DFT results

Calculations on SnPb4S4Se (100) in I4mm (slab thickness = 6.4 Å) with DFT (PBE) yield an electron affinity χ of 3.97 eV.

With DFT (LDA), we obtain for BiAgO2 (010) in C2/m (slab thickness = 8.8 Å) an electron affinity χ of 3.76 eV.